We ran HSE on rhombohedral RaSnH₆ (R3̄) and found that its enthalpy of formation is -0.03 eV per atom.
We ran HSE06+D3(BJ) on monoclinic C₄H₁₀F₄GeS₂ (P2₁/c) (at 6 GPa) and found that its calculated band gap E_g is 6.05 eV.